First-principles data

free-standing (001) slab of monoclinic (P21/c) HfO2 with 6 cation layers, 26 Å² surface cell, 2 HCl added to each of the top and bottom faces; r2SCAN+rVV10 (remark: not checked against measurements; sensitive to the arrangement of H); magnitude of the difference between its faces' vacuum levels 0.00 eV; change in ionisation energy from the bare film (from the bulk band edge, mean of both faces) 1.17 eV
Pca2_1 ZrO2 (100) slab in vacuum (6 cation layers), P ∥ c, 4 H2O(ads) per face, 26 Å² cell; r2SCAN+rVV10 (remark: not checked against measurements; some molecules are loosely bound and turn easily; sensitive to the arrangement of H); magnitude of the difference between its faces' vacuum levels 1.56 eV; change in ionisation energy from the bare film (from the bulk band edge, mean of both faces) -1.29 eV
isolated slab with 6 metal-atom layers built from bulk P42/nmc Hf0.5Zr0.5O2 in the (110) orientation, cations ordered in alternating Hf and Zr planes, 2 HCl added to each face of the 26 Å² surface cell, Miller indices for a 3.6 × 3.6 × 5.2 Å cell; r2SCAN+rVV10 (remark: not checked against measurements; it may have no barrier to the lower form; sensitive to the arrangement of H; only metastable); magnitude of the difference between its faces' vacuum levels 0.01 eV; change in ionisation energy from the bare film (from the bulk band edge, mean of both faces) 0.71 eV